Calculated properties

| formula | system | theory | remark | intrinsic coercive field from the path's steepest slope (forward) [MV/cm] | intrinsic coercive field from the path's steepest slope (backward) [MV/cm] |
|---|---|---|---|---|---|
| germanium-doped ZrO2 in the polar Pca2_1 phase, Ge on 6.25% of cation sites | Zr30Ge2O64 SQS (one configuration), (001) film strained biaxially by -3%, collective polarization reversal, anions crossing the cation planes, Pbcm-mediated | GGA-PBEsol | the same calculation in r2SCAN+rVV10 missed its lab check; real films switch at far lower fields | 10.8 | 10.6 |
| ferroelectric orthorhombic (Pca2_1) HfO2 with 1.56% uncompensated oxygen vacancies (per O site) | (001) film at +2% biaxial strain, Hf32O63 cell, uniform polarization reversal with oxygen crossing the cation planes, through Pbcm | GGA-PBEsol | the same calculation in r2SCAN+rVV10 missed its lab check; real films switch at far lower fields | 16.0 | 16.1 |
| polar o-phase HfO2 (Pca2_1) doped with Al on 6.25% of cation sites, with 1.56% of the O sites vacant for charge compensation and a further 1.56% vacant uncompensated | σ = 0, Hf30Al2O62 SQS (one configuration), homogeneous P reversal through Pbcm, O anions traversing the metal planes | r²SCAN+rVV10 | this method missed its lab check; real films switch at far lower fields | 18.4 | 15.6 |
| titanium-doped ZrO2 in the polar Pca2_1 phase, Ti on 6.25% of cation sites | Zr30Ti2O64 SQS (one configuration), (001) film strained biaxially by -3%, collective polarization reversal, anions crossing the cation planes, Pbcm-mediated | r²SCAN+rVV10 | this method missed its lab check; real films switch at far lower fields | 12.7 | 12.8 |
| ZrO2 in the polar orthorhombic Pca2_1 structure with Y replacing 6.25% and Ce replacing 3.12% of the cations, charge-balanced by vacancies on 1.56% of the O sites | σ = 0, Zr29Y2CeO63 SQS (one configuration), homogeneous P reversal through Pbcm, O anions traversing the metal planes | r²SCAN | the same calculation in r2SCAN+rVV10 missed its lab check; real films switch at far lower fields | 14.3 | 17.2 |
| polar orthorhombic (Pca21) HfO2 with Mg on 3.12% of the cation sites and compensating vacancies on 1.56% of the O sites | (001) film at 0% biaxial strain, one quasi-random Hf31MgO63 cell, uniform polarization reversal with oxygen crossing the cation planes, through Pbcm | LDA | the same calculation in r2SCAN+rVV10 missed its lab check; real films switch at far lower fields | 18.3 | 18.2 |
| Ca-doped polar orthorhombic ZrO2 (Pca2₁) with Ca on 3.12% of cation sites and charge-compensating vacancies on 1.56% of O sites | stress-free, one Zr31CaO63 SQS, homogeneous ferroelectric reversal along the tetragonal-mediated path | GGA-PBEsol | the same calculation in r2SCAN+rVV10 missed its lab check; real films switch at far lower fields | 7.8 | 6.0 |
| In-substituted wurtzite AlN (25% of all cation sites) with neighboring c-plane cation layers filled one by one | zero stress, Al36In12N48 supercell, homogeneous polarization switching via the layered hexagonal phase | LDA | the same calculation in r2SCAN+rVV10 missed its lab check; real films switch at far lower fields | 37.1 | 37.0 |
| (Mg, Ta)-codoped w-AlN with Mg on 16.7% and Ta on 8.33% of cation sites | ε = +3% (biaxial), (0001) film, Al36Mg8Ta4N48 SQS supercell, collective wurtzite-to-wurtzite inversion via the layered-hexagonal geometry | LDA | the same calculation in r2SCAN+rVV10 missed its lab check; real films switch at far lower fields | 11.7 | 10.3 |
| tin-doped HfO2 in the polar Pca2_1 phase, Sn on 25% of cation sites | σ = 0, Hf24Sn8O64 SQS (one configuration), homogeneous P reversal through Pbcm, O anions traversing the metal planes | LDA | the same calculation in r2SCAN+rVV10 missed its lab check; real films switch at far lower fields | 17.5 | 17.4 |
| wurtzite Al0.75Sc0.25N with Y on 16.7% of the cation sites | (0001) film at -1% biaxial strain, one quasi-random Al28Sc12Y8N48 cell, uniform polarization reversal through the layered hexagonal structure | r²SCAN | the same calculation in r2SCAN+rVV10 missed its lab check; real films switch at far lower fields | 25.9 | 27.1 |
| Mg-doped polar orthorhombic Hf0.5Zr0.5O2 (Pca2₁) with Mg on 3.12% of cation sites and charge-compensating vacancies on 1.56% of O sites | -2% biaxially strained (111) film, disorder represented by a single Zr16Hf15MgO63 SQS, concerted polarization flip along the tetragonal pathway | LDA | the same calculation in r2SCAN+rVV10 missed its lab check; the tetragonal structure is distorted; real films switch at far lower fields | 11.6 | 8.6 |
| polar orthorhombic (Pca21) HfO2 | (101) film at -3% biaxial strain, uniform polarization reversal with the polar and spacer layers swapping roles | GGA-PBEsol | the same calculation in r2SCAN+rVV10 missed its lab check; real films switch at far lower fields | 10.5 | 10.5 |
| Y-doped polar orthorhombic ZrO2 (Pca2₁) with Y on 6.25% of cation sites and charge-compensating vacancies on 1.56% of O sites | Zr30Y2O63 SQS (one configuration), (111) film strained biaxially by -1%, collective polarization reversal, anions crossing the cation planes, Pbcm-mediated | GGA-PBEsol | the same calculation in r2SCAN+rVV10 missed its lab check; real films switch at far lower fields | 15.2 | 14.1 |
| wurtzite ZnO containing 8.33 at.% calcium relative to total cations | zero stress, single Zn44Ca4O48 SQS, homogeneous polarization switching via the nonpolar h-BN-like phase | LDA | the same calculation in r2SCAN+rVV10 missed its lab check; real films switch at far lower fields | 17.1 | 17.1 |
| wurtzite Ga0.75Sc0.25N with Al on 25% of the cation sites | stress-free, one quasi-random Ga24Sc12Al12N48 cell, uniform polarization reversal through the layered hexagonal structure | r²SCAN | the same calculation in r2SCAN+rVV10 missed its lab check; real films switch at far lower fields | 25.2 | 24.7 |
| wurtzite GaN containing 25 at.% yttrium relative to total cations | zero stress, single Ga36Y12N48 SQS, homogeneous polarization switching via the nonpolar h-BN-like phase | GGA-PBEsol | the same calculation in r2SCAN+rVV10 missed its lab check; real films switch at far lower fields | 26.1 | 24.6 |
| Ca-doped polar orthorhombic ZrO2 (Pca2₁) with Ca on 3.12% of cation sites and charge-compensating vacancies on 1.56% of O sites | Zr31CaO63 SQS (one configuration), (111) film strained biaxially by +1%, collective polarization reversal, anions crossing the cation planes, Pbcm-mediated | LDA | the same calculation in r2SCAN+rVV10 missed its lab check; real films switch at far lower fields | 18.0 | 15.5 |
| polar orthorhombic (space group No. 29, Pca2_1) ZrO2 containing Nb on 12.5% of cation sites and compensating cation-site vacancies on 3.12% of cation sites | σ = 0, Zr27Nb4O64 SQS (one configuration), homogeneous P reversal through Pbcm, O anions traversing the metal planes | r²SCAN+rVV10 | this method missed its lab check; real films switch at far lower fields | 14.6 | 17.2 |
| Sr-doped polar orthorhombic HfO2 (Pca2₁) with Sr on 3.12% of cation sites and charge-compensating vacancies on 1.56% of O sites | ε = -1% (biaxial), (111) film, Hf31SrO63 SQS supercell, uniform P reversal, spacer and polar layers trading places | r²SCAN+rVV10 | this method missed its lab check; real films switch at far lower fields | 15.4 | 12.7 |
| cerium-doped Hf0.5Zr0.5O2 in the polar Pca2_1 phase, Ce on 6.25% of cation sites | Hf15Zr15Ce2O64 SQS (one configuration), (111) film strained biaxially by -2%, collective polarization reversal, anions crossing the cation planes, Pbcm-mediated | LDA | the same calculation in r2SCAN+rVV10 missed its lab check; real films switch at far lower fields | 17.4 | 15.8 |
| polar o-HfO2 with 6.25% of the cations replaced by Sr, placed by filling adjacent cation planes normal to its b axis in turn, and 3.12% of the O sites vacant for compensation | stress-free Hf30Sr2O62 supercell, uniform polarization switching with interchange of the polar and nonpolar layers | LDA | the same calculation in r2SCAN+rVV10 missed its lab check; real films switch at far lower fields | 16.6 | 10.6 |
| wurtzite GaN containing 25 at.% scandium relative to total cations | ε = -1% (biaxial), (0001) film, Ga36Sc12N48 SQS supercell, collective wurtzite-to-wurtzite inversion via the layered-hexagonal geometry | r²SCAN+rVV10 | this method missed its lab check; real films switch at far lower fields | 34.7 | 35.0 |
| Sc-doped polar orthorhombic HfO2 (Pca2₁) with Sc on 12.5% of cation sites and charge-compensating vacancies on 3.12% of O sites | σ = 0, Hf28Sc4O62 SQS (one configuration), homogeneous P reversal through Pbcm, O anions traversing the metal planes | GGA-PBEsol | the same calculation in r2SCAN+rVV10 missed its lab check; real films switch at far lower fields | 17.2 | 17.6 |
| (Zn, Hf)-codoped w-AlN with Zn on 25% and Hf on 25% of cation sites | zero stress, single Al24Zn12Hf12N48 SQS, homogeneous polarization switching via the nonpolar h-BN-like phase | LDA | the same calculation in r2SCAN+rVV10 missed its lab check; real films switch at far lower fields | 11.7 | 12.7 |
| Nd-doped polar orthorhombic HfO2 (Pca2₁) with Nd on 6.25% of cation sites and charge-compensating vacancies on 1.56% of O sites | stress-free, one Hf30Nd2O63 SQS, homogeneous ferroelectric reversal along the tetragonal-mediated path | r²SCAN+rVV10 | this method missed its lab check; the tetragonal structure is distorted; real films switch at far lower fields | 18.9 | 13.9 |
| Gd-doped polar orthorhombic ZrO2 (Pca2₁) with Gd on 6.25% of cation sites and charge-compensating vacancies on 1.56% of O sites | ε = +1% (biaxial), (111) film, Zr30Gd2O63 SQS supercell, uniform P reversal, spacer and polar layers trading places | r²SCAN | the same calculation in r2SCAN+rVV10 missed its lab check; real films switch at far lower fields | 4.7 | 5.2 |
| polar Pca2₁ HfO2 with cation-site fractions of 12.5% La and 6.25% Mo | σ = 0, Hf26La4Mo2O64 SQS (one configuration), homogeneous P reversal through Pbcm, O anions traversing the metal planes | LDA | the same calculation in r2SCAN+rVV10 missed its lab check; real films switch at far lower fields | 18.1 | 21.0 |
| FE-phase HfO2 (Pca21) with [Al] = 6.25% of cation sites, compensating [V_O] = 1.56% of O sites and the dopants filling consecutive cation c-planes one by one | Pbcm-mediated uniform switching, O displaced through the metal planes, Hf30Al2O63 supercell, no external stress | LDA | the same calculation in r2SCAN+rVV10 missed its lab check; real films switch at far lower fields | 15.3 | 15.3 |
| polar orthorhombic (Pca21) HfO2 with Y on 6.25% of the cation sites and Nb on 6.25% of the cation sites | stress-free, one quasi-random Hf28Y2Nb2O64 cell, uniform polarization reversal through the tetragonal structure | GGA-PBEsol | the same calculation in r2SCAN+rVV10 missed its lab check; real films switch at far lower fields | 16.9 | 16.7 |
| wurtzite GaN containing 41.7 at.% scandium relative to total cations | ε = +3% (biaxial), (0001) film, Ga28Sc20N48 SQS supercell, collective wurtzite-to-wurtzite inversion via the layered-hexagonal geometry | GGA-PBEsol | the same calculation in r2SCAN+rVV10 missed its lab check; real films switch at far lower fields | 11.0 | 11.1 |
| wurtzite GaN with Gd on 16.7% of the cation sites | (0001) film at +2% biaxial strain, one quasi-random Ga40Gd8N48 cell, uniform polarization reversal through the layered hexagonal structure | GGA-PBEsol | the same calculation in r2SCAN+rVV10 missed its lab check; real films switch at far lower fields | 29.7 | 29.9 |